{"formula": "Si-polar 3C-SiC(111) surface with 2/3 ML of Br and 1/3 ML of I at a strain of +3%", "xc": "DFT (PBEsol)", "grafting reaction energy [eV per site]": 0.182}
{"formula": "Ta2B", "sg": "Cmcm", "xc": "DFT (r2SCAN)", "formation energy from the elements [eV/atom]": -0.60}
{"formula": "Ru: the Ru(0001) surface with 1 C, 2 N and 2 H added, structure 4aa50f", "xc": "PBEsol", "energy relative to the starting structure [eV]": -0.20}
{"formula": "NaCl", "xc": "DFT (r2SCAN)", "calculated minimum direct band gap [eV]": 5.97, "measured": "band gap 8.8 eV (single crystal, approximate, from Wannier-Mott exciton series limit)"}